calcium aluminum silicide (Ca2AlSi) (space group Amm2), (010) surface plane, thickness t = 11.1 Å by LDA (remark: doubtful: the smearing may have much effect on the result) -> work function 3.24 eV
ordered MoS1.5Te0.5 (space group P-3m1), neutral Mo vacancy (next to 6 S), 36 atoms/cell by HSE06+D3(BJ) -> calculated widest gap near the Fermi level 0.571 eV, calculated gap between filled and empty levels 0.571 eV
Fe2ZnAl (space group P4/mmm), neutral Zn vacancy, 32-atom cell by r²SCAN (remark: doubtful) -> net spin moment of the cell 38.36 μB
FeNi4Al (space group C2/m), (100) surface, 11.4 Å film by r²SCAN -> work function 4.37 eV